Computed values

Task: estimate the PBEsol + Landauer transport result for O solute at the fcc Rh Σ3 (112)[1-10] STGB (interstitial dopant, areal concentration 1.41×10¹⁸ m⁻²) (remark: the same calculation in r2SCAN missed its lab check on pure metals' clean boundaries; the functionals differ widely on the added resistance; may not be converged).
Answer: ΔγGB (specific resistance change from the clean GB) -0.014 fΩ m², ASR (area-specific resistance) 0.372 fΩ m², mean electron reflection probability 46.1 % and Landauer conductance per unit area 1.239 ×10¹⁵ S/m²

Q: What does r2SCAN ΔSCF on r2SCAN+rVV10 geometries give for a C atom (bonded to 3 H and C) of intact adsorbed BuNH2 on monoclinic HfO₂(-111) hydroxylated to 2.3 bridged and 2.3 terminal OH groups/nm² (adsorption density 0.76 nm⁻²) (remark: not checked against measurements)?
A: The core-level C 1s binding-energy shift (relative to C bonded to 3 H and C in gaseous BuNH2) is -0.42 eV, the initial-state part of the C 1s shift (relative to C bonded to 3 H and C in gaseous BuNH2) is 0.58 eV and the final-state (screening) part of the C 1s shift (relative to C bonded to 3 H and C in gaseous BuNH2) is -1.00 eV.

Q: What does HSE06 on r2SCAN geometries give for β-Ga2O3 (C2/m) with Br on 5.56% of the O sites (3.2×10²¹ cm⁻³) (periodic array of neutral dopants, site beside 3 Ga (1 of them tetrahedral), at the undoped r2SCAN lattice, no spin-orbit coupling) (remark: not checked against measurements; forms that distort the whole host were lower)?
A: The ΔEV on doping (host-core aligned) is 0.381 eV, the remaining spectral weight at the top of the valence band is 54 %, the proportion of the VBM wavefunction residing on Br is 30 %, the ΔE_CBM (doped minus undoped, host cores aligned) is -0.287 eV, the remaining spectral weight at the bottom of the conduction band is 91 % and the Br contribution to the conduction band minimum is 2.0 %.

Task: estimate the r2SCAN with semicore states result for a Ga atom (bonded to 4 O at 1.83 to 1.86 Å) (the higher in coupling of 2 such) in amorphous InGaZnO4 (defect-free, quenched sample 8) (remark: such values missed their lab check; a learned potential made the glass).
Answer: C_Q(⁷¹Ga) 16.2 MHz

Task: estimate the harmonic transition-state theory on r2SCAN+rVV10//rev-vdW-DF2 result for the CoCl₂* + Si* → CoCl* + SiCl* step on the (0001) surface of Co (remark: the same calculation in rev-vdW-DF2 missed its lab check on barriers; the saddle is only one stage's, and another may be higher; DFT didn't follow the whole path).
Answer: log10 of the forward reaction rate per site in s⁻¹ at unit coverages and 200 °C 12.1, log10 of the forward reaction rate per site in s⁻¹ at unit coverages and 300 °C 12.3, log10 of the forward reaction rate per site in s⁻¹ at unit coverages and 400 °C 12.4 and log10 of the reverse rate constant in s⁻¹ at 300 °C, per site at unit coverages 11.9

Q: What does DFT-r2SCAN give for a Zn atom (bonded to 4 O; 3.76 Å from the defect) (the higher in shift of 2 such) at an O vacancy (charge 0; the missing O was bonded to 1 In, 1 Ga and 2 Zn; nearest metals Ga at 1.7 Å, Zn at 1.7 Å, Zn at 1.9 Å, In at 2.8 Å and Ga at 3.5 Å) in a-In–Ga–Zn–O with cation ratio In:Ga:Zn = 1:3:6 (remark: not checked against measurements; a learned potential made the glass; with the core hole its sign may differ)?
A: The initial-state chemical shift of the Zn 1s binding energy from its mean in the defect-free film is 0.18 eV and the initial-state ΔBE(Zn 1s) vs. the same atom without the defect is 0.04 eV.

Q: What does rev-vdW-DF2 give for the splitting of surface-bound SiH₂Cl into surface-bound SiHCl and one hydrogen adatom on the nickel/silicon-terminated (010) face of NiSi (b the shortest axis, c the longest) (remark: this method missed its lab check; the barrier may be too low, as DFT didn't follow the whole path)?
A: The transition-state energy relative to the adsorbed reactant is 0.26 eV.

Task: estimate the transition-state theory on r2SCAN+rVV10 result for an isolated Ru atom adsorbed on Mo(110) covered by two pseudomorphic Pd overlayers (remark: not checked against measurements; the adatom is metastable, as it's lower once it enters or rearranges the surface; the adatom is partly embedded, or the surface buckles under it; probably depends on the cell's size; the added element's arrangement is assumed; the prefactor is assumed, and may be tenfold off).
Answer: kex per path, adatom ↔ surface atom (T = 25 °C) 4.9 s⁻¹, kex per path, adatom ↔ surface atom (T = 100 °C) 1200 s⁻¹, kex per path, adatom ↔ surface atom (T = 250 °C) 610000 s⁻¹ and kex per path, adatom ↔ surface atom (T = 400 °C) 1.9e+07 s⁻¹

Q: What does ωB97M(2)//PBE0-D3(BJ) give for the gas-phase reaction Te(NMe2)2 → Te(NMe2) + NMe2 (remark: not checked against measurements)?
A: The bond dissociation enthalpy at 298 K is 184.9 kJ/mol.

Q: What does CCSD(T)//ωB97X-D3(BJ) give for the electron-induced loss of a singly charged hydrogen cation from gas-phase SiH₃(OCH₂CF₃) leaving neutral SiH₂(OCH₂CF₃) and 2 free electrons (remark: not checked against measurements)?
A: The thermodynamic energy threshold E_thr at 0 K is 17.55 eV.

Q: What does B3LYP-D4/C-PCM with 12 explicit outer waters give for aqueous [Ga(C6H4O2)2(H2O)]⁻ (trigonal bipyramidal, singlet, ligand bound by 4 phenolic O; ligand, in any protonation state: catecholate)?
A: The mean bond length from Ga to the ligand's phenolic O is 1.944 Å, the Ga–water bond distance (avg.) is 1.936 Å, the number of hydrogen bonds donated to outer-sphere water molecules is 2 and the nHB accepted from outer-shell waters is 7.

Q: What does DFT-HSE06 give for hydrogen interstitial near the heterointerface of an amorphous HfO₂ film on amorphous Al₂O₃ (z = 4.6 Å into a-Al₂O₃ (z = 0 at interface 2), nearest bonded atoms 1 O at q = +1 and 2 Al at q = -1) (remark: one site in one model; this method missed its lab check)?
A: The effective electron correlation energy, U_eff, of the defect in charge state 0 is -3.09 eV.

Q: What does CCSD(T)//ωB97X-D3(BJ) give for the gas-phase ion-pair process e⁻ + Ti(NH₂)₄ → Ti(NH₂)₃⁺ + NH₂⁻ + e⁻ (remark: not checked against measurements)?
A: The thermodynamic energy threshold E_thr at 0 K is 9.46 eV.

Q: What does optB88-vdW//rev-vdW-DF2 give for the surface step CH₃O(ads) → CH₃(ads) + O(ads) on CsCl-structured RuSi(110) with mixed Ru/Si termination (remark: not checked against measurements)?
A: The reaction energy E_rxn, non-interacting separate adsorbates is -0.11 eV.

Q: What does r2SCAN+rVV10 give for the perovskite phase of BaTiO₃ ((110) film coherently strained by +2% in plane, Cm space group) (remark: not checked against measurements)?
A: The strain energy with respect to the stress-free structure is 39.7 meV per formula unit and the mean in-plane stress (positive for tension) is 4.8 GPa.

Task: estimate the ωB97M-V//ωB97X-D3(BJ) result for the gas-phase dissociative ionization e⁻ + Hf(OMe)4(NCMe) → Hf(OMe)3(NCMe) + OCH3⁺ (rearranged) + 2 e⁻ (NCMe: acetonitrile) (remark: not checked against measurements).
Answer: thermodynamic energy threshold E_thr at 0 K 11.48 eV